Calculated properties

r²SCAN run on ZrCoGa2Al3(112) slab (space group Cmmm), ISPIN = 1 finished: surface energy γ = 1.5 J/m²